hydroxylated m-HfO$_2$($\bar{1}$11) slab with 2.3 singly coordinated and 2.3 bridge-bonded OH groups per nm² of surface, N atom (in C8H20N2OTa; bonded to 2 C and Ta) of the adsorbed product of the step O-Ta(NtBu)(NEt2)2* + H2O → O-Ta(NtBu)(NEt2)(OH)* + HNEt2 (earlier: Ta(NtBu)(NEt2)3 binds at O-H and loses NEt2 as HNEt2), adsorbate coverage of 0.76 per nm²
functional: r2SCAN on r2SCAN+rVV10 geometries
remark: the product may have lower forms
Bader atomic charge q(N) in the electronic ground state: -1.28 e
Bader charge of N with the core hole (hole charge included): -1.20 e
screening electrons gained by the adsorbate with the core hole (Bader count, which overstates charge transfer): 0.24

hydroxyl-terminated beta-Ga$_2$O$_3$ (010) surface carrying 5.8 OH/nm² at terminal sites and 5.8 OH/nm² at bridging sites, N atom (in C11H25HfN3; bonded to H, 2 C and Hf) of reacted HfCp(NMe2)3 (turned into C11H25HfN3 (with H2 from the slab, on O)), adsorbate coverage of 0.73 per nm²
functional: r2SCAN on r2SCAN+rVV10 geometries
remark: other products may be lower
Bader atomic charge q(N) in the electronic ground state: -1.21 e
Bader charge of N with the core hole (hole charge included): -1.21 e
screening electrons gained by the adsorbate with the core hole (Bader count, which overstates charge transfer): 0.09

bare TiN(100), N atom (in C9H24N3Zr; bonded to 2 C and Zr) of the adsorbed product of the step Zr(NEtMe)4 → Zr(NEtMe)3* + NEtMe*, coverage 0.86 per nm²
functional: r2SCAN on r2SCAN+rVV10 geometries
remark: the product may have lower forms
Bader atomic charge q(N) in the electronic ground state: -1.30 e

dehydrated a-SiO$_2$ (strained, exposed Si sites, 1.4 free OH nm⁻²), N atom (bonded to 2 C and Si) of intact adsorbed SiH2(NEt2)2, adsorbate coverage of 0.69 per nm²
functional: r2SCAN on r2SCAN+rVV10 geometries
remark: one small patch, and a learned potential made the glass; the surface is metastable, as it has a lower form; at best metastable, as a reacted form is lower
Bader atomic charge q(N) in the electronic ground state: -1.56 e
Bader charge of N with the core hole (hole charge included): -1.35 e
screening electrons gained by the adsorbate with the core hole (Bader count, which overstates charge transfer): 0.08

bare Ge(100), with buckled dimers (p(2×2)), N atom (in C6H18N3Ti; bonded to 2 C and Ti; one of 2 alike) of the adsorbed product of the step Ti(NMe2)4 → Ti(NMe2)3* + NMe2*, coverage 0.78 per nm²
functional: r2SCAN on r2SCAN+rVV10 geometries
remark: the product may have lower forms
Bader atomic charge q(N) in the electronic ground state: -1.23 e
Bader charge of N with the core hole (hole charge included): -1.19 e
screening electrons gained by the adsorbate with the core hole (Bader count, which overstates charge transfer): 0.41
highest minus lowest initial-state N 1s core-level shift (CLS) among like atoms: 0.08 eV